ZrTaSe2Te2 (P-3m1), Nb at the Ta position, 8.33% Nb doping by v2-sregTM (remark: doubtful: the cells may differ in a second way, such as a distortion that only some of them made, so their differences needn't come from the stated change) → electronic density of states near the Fermi level (within about 0.4 eV) 0.392 states/eV per atom
LuSbI6 (C2) by DD-r2SCANH → theoretical largest energy gap near the Fermi level 3.619 eV, theoretical energy gap between occupied and unoccupied states 3.619 eV
RhBiSe (P2_13), (001) facet, d_slab = 12.6 Å by r²SCAN → conduction band minimum below the vacuum level 4.5 eV
CoPtNiAl (R3m), (11-20) facet, d_slab = 8.1 Å by HSE → theoretical energy band gap 0.0 eV
ordered Hg0.6Zn0.4Se (Cm), Ag at the Hg position (site 2 of 3), 1 out of 9 by GGA-PBEsol → ΔE_sub 0.6 eV
Rh5Ni4 (I4/mmm) by r²SCAN → net spin moment 0.8 μB/atom
ordered AlP0.6Sb0.4 (Imm2) by r2SCAN+rVV10 → harmonic mean of the directional hole effective masses 0.327 m0
FeCoAl2 (I4_1/amd), Ni at the Fe position, 25% Ni doping by PBEsol+DMFT → max. long-lived d moment (PM state) 0.346 μB, largest instantaneous d-shell magnetic moment 1.622 μB
SrAuGa2Sn (Imm2) by GGA-PBEsol → enthalpy of formation -0.5 eV per atom
CdGeO3 ilmenite by HSE → theoretical energy band gap 3.3 eV
LuScMn4C4 (F222) by HSE → V/N 11 Å³/atom
CaRuCuSi2, (100) surface slab, ≈8 Å thick, Ca → Sr substitution at the outermost Ca sites by MGGAC → electronic density of states near the Fermi level (within about 0.2 eV) 0.531 states/eV per atom
LaYNiCu (F-43m) by OFR2 (remark: doubtful: it includes the strain energy of another functional's geometry) → enthalpy of formation -0.2 eV per atom
Ta3W5 (Im-3m), neutral vacancy on the W sublattice (next to 6 Ta and 2 W), supercell of 32 atoms by HSE → electronic density of states near the Fermi level (within about 0.4 eV) 0.528 states/eV per atom
Ag2GaAlSe4 (I-4), neutral Ag-on-Ga antisite, 32-atom cell, from the pure elements by r²SCAN → ΔEf 2.8 eV
Mg3RhAl3Si2 (P-62m), (10-10) surface, 5.8 Å film by HSE → theoretical energy band gap 0.0 eV